Calculated properties

With r2SCAN+rVV10//rev-vdW-DF2, we obtain for the reaction CO* → C* + O* on Ir(111) precovered with 7.8 CO per nm² (1.03 nm² cell) (remark: the same calculation in rev-vdW-DF2 missed its lab check on clean surfaces' barriers; the layer rearranges into a higher form than its reference, and a lower one may exist) an activation barrier from the adsorbed reactant of 3.45 eV, a reverse activation barrier from the separately adsorbed products of 2.09 eV, an energy of the transition state relative to the gas-phase reactant of 1.56 eV and an energy of the transition state less that on the clean surface, both relative to the gas of 0.74 eV.